[ωB97X-D3(BJ)] reactant complex of the gas-phase protolysis Cu(iPr-amd) + H2O2 → Cu(OOH) + HiPr-amd, singlet; HiPr-amd: N,N'-diisopropylacetamidine, iPr-amd: N,N'-diisopropylacetamidinate: H-N distance (bond that the reaction forms) = 1.60 Å, H-N Mayer bond order (bond that the reaction forms) = 0.22
[ωB97X-D3(BJ)] product complex of the gas-phase protolysis Nb((CH3)3CN)(N(CH3)2)3 + CH3OH → Nb((CH3)3CN)(N(CH3)2)2(CH3O) + HN(CH3)2, singlet: H-N distance (bond that the reaction forms) = 1.02 Å, H-N Mayer bond order (bond that the reaction forms) = 0.94
[ωB97X-D3(BJ)] transition state of the gas-phase protolysis Nb(N(CH3)2)5 + CH3OH → Nb(N(CH3)2)4(CH3O) + HN(CH3)2, singlet path: H-N distance (forming bond) = 1.40 Å, H-N Mayer bond order (forming bond) = 0.30
[ωB97X-D3(BJ)] the transition state of the gas-phase protolysis Mo(N(CH3)2)4 + (CH3)2NNH2 → Mo(CH3N(CH3)NH)(N(CH3)2)3 + HN(CH3)2, singlet path: H-N distance (forming bond) = 1.22 Å, H-N Mayer bond order (forming bond) = 0.53